Simulation summary

## Mo (Im-3m), Os on Mo's site at the ⟨100⟩ edge dislocation, Burgers vector ⟨100⟩, line along ⟨011⟩, glide plane (011), one defect per 8.9 Å of line
DFT (PBEsol) results
distance from Os to its nearest atom (at the core): 2.52 Å
Löwdin charge of Os (at the core): 0.18 e
distance of its best site from the core's centre: 1.7 Å
excess Voronoi volume of its best site in the clean core: -6.2 %